Ba1 Bi2 In4 [P42/mnm], (100) facet, 9.1 Å slab / DFT-r2SCAN / surface formation energy: 0.32 J/m²
TiMo5Ir2 [P-4m2] / DFT-r2SCAN / density of states N(E) averaged over approximately E_F ± 0.4 eV: 0.929 states/eV per atom
ordered Cd0.2Hg0.4Zn0.4Te [Cm], neutral point defect V_Hg (site 1 of 2), pure-element reservoirs, 30-atom supercell / DFT-r2SCAN (remark: doubtful: it includes the strain energy of another functional's geometry) / formation enthalpy: 1.30 eV
Am1 Cl3 [P63/m], (0001) facet, 8.2 Å slab / MVS / largest on-site spin moment: 5.964 μ_B
In2 Pd9 Sb1 [P4/mmm], neutral point defect In_Pd (site 4 of 4), periodic cell with 24 atoms / DFT-r2SCAN / density of states N(E) averaged over approximately E_F ± 0.4 eV: 0.312 states/eV per atom
Al5 As5 Ga1 Sb1 [Pm] / DFT-PBEsol / calculated largest eigenvalue gap in the neighborhood of the Fermi level: 0.790 eV / calculated HOMO-LUMO gap: 0.790 eV
Mo1 Ni2 Si3 [R3m] / DFT-r2SCAN / lattice parameter along the a axis: 3.743 Å / lattice constant c: 20.20 Å / ρ_calc: 6.050 g/cm³ / nearest-neighbor distance averaged over all atoms: 2.320 Å / average bond length from Ni to its 8 closest atoms: 2.377 Å
alpha-TiAu, point defect Bi_Ti, sublattice concentration 1/16 / r2SCAN+SOC (remark: doubtful: it includes the strain energy of another functional's geometry) / energy of substitution: 2.18 eV
Li2 Ni1 O3 [C2/m], (010) facet, 12.6 Å slab / DFT-PBEsol / nearest-neighbor distance averaged over all atoms: 1.889 Å / film thickness (nucleus to nucleus): 11.50 Å / minimum atomic pair distance r_min: 1.726 Å
Mo1 Nb2 Te6 [C2/m], atomically thin sheet, 2 layers thick / DFT (LDA) / work function φ: 4.99 eV
P2 Sb1 Sn4 [R-3m], (10-11) facet, 3.5 Å slab / DFT-HSE06 (remark: doubtful: it includes the strain energy of another functional's geometry) / surface formation energy: 0.52 J/m²
Cl1 Cs5 F4 [C2/m], (110) facet, 8.1 Å slab / WC / E_vac − E_CBM: 0.91 eV